Simulation summary

According to rev-vdW-DF2, CdI2-type hafnium disulphide has a G_VRH of 27.47 GPa, an aggregate Young's modulus Y (VRH) of 66.63 GPa, an elastic stiffness coefficient c11 of 144.5 GPa, an elastic stiffness coefficient c12 of 27.05 GPa and an elastic stiffness coefficient c13 of 8.50 GPa.

At the PBE level, PdCo3 (P4/mmm) shows a DOS within ~0.2 eV of EF of 1.120 states/eV per atom, an average electron speed at the Fermi level of 3.129 10⁵ m/s, a spin polarization near EF of -71.76 % and a maximum local spin moment of 1.792 μ_B.

According to revPBE, Pd2PtCoSi4 (Pm) has a DOS within ~0.2 eV of EF of 0.267 states/eV per atom.

According to SevenNet-l3i5 (machine-learned potential), Mo3NbO8 (C222) has a G_VRH of 32.08 GPa, an aggregate Young's modulus Y (VRH) of 89.39 GPa, a νH of 0.393, a vL (polycrystal) of 6.011 km/s, a shear sound speed (polycrystalline) of 2.521 km/s and a θD from the mean sound velocity of 352.7 K.

According to PBE, laurite (ruthenium disulphide) (-4.5% strain applied along the [111] axis) has an a-axis lattice constant of 5.613 angstrom, a density ρ of 6.218 g/cc, an average nearest-neighbor distance ⟨dNN⟩ of 2.241 angstrom, a shortest Ru–neighbor distance in the first coordination shell of 2.321 angstrom, a maximum first-shell bond length around ruthenium of 2.384 angstrom and an average strain perpendicular to the loading direction of 1.331 %. Measurements on unstrained RuS2 (laurite, Pa-3) find a density of 6.211 g/cm³ (calculated from X-ray cell). Measurements on unstrained RuS2 (pyrite, Pa-3) find a = 5.58 Å.

At the rev-vdW-DF2 level, ZrSnPtSe6 (R3) shows an electron effective mass m* of 1.22 m₀.

According to PBEsol, AlCo2CuO4 (C2/m) (biaxially strained by -1.5% in the (001) plane) has an a-axis lattice constant of 11.33 angstrom, a b-axis lattice constant of 2.794 angstrom, a unit-cell edge length c of 4.948 angstrom, a density ρ of 5.817 g/cc, an average nearest-neighbor distance ⟨dNN⟩ of 1.858 angstrom and a shortest Al–neighbor distance in the first coordination shell of 1.842 angstrom.

At the optB88-vdW level, ZrNbGe2O8 (P-4m2) (remark: doubtful) shows a DOS within ~0.4 eV of EF of 0.172 states/eV per atom.

According to PBEsol, cubic strontium hafnium oxide has a G_VRH of 107.3 GPa, an aggregate Young's modulus Y (VRH) of 267.8 GPa, an elastic stiffness coefficient c11 of 376.8 GPa, an elastic stiffness coefficient c12 of 77.53 GPa and an elastic stiffness coefficient c44 of 85.61 GPa. As measured, SrHfO3 (orthorhombic perovskite, Pnma) has a shear modulus of 87.9 GPa (ceramic, 298 K, 91% dense, ultrasonic pulse-echo). As measured, SrHfO3 (perovskite, Pnma) has a Young's modulus of 194 GPa.

According to PBEsol, Li2TaVO6 (R3) has a cell volume per atom of 9.9 Å3/atom.

At the MACE-MPA-0 (machine-learned potential) level, Hg2SSe (P3m1) shows a cell volume per atom of 29.1 Å3/atom.

According to LAK, WPtSe4 (Pmn21) has a DOS within ~0.4 eV of EF of 0.509 states/eV per atom.

According to LDA, Zn2PH (P-6m2) has a cell volume per atom of 15.2 Å3/atom.

According to LDA, CuCdF4 (P4/mmm) (remark: not the ground state) has a maximum local spin moment of 0.629 μ_B.

According to HSE06, SnSiGe2 (P-4m2) has a computed Eg of 0.60 eV.

At the LDA level, GaK2BO4 (F-43m) (at p = 2.5 GPa) shows a cell volume per atom of 13.2 Å3/atom.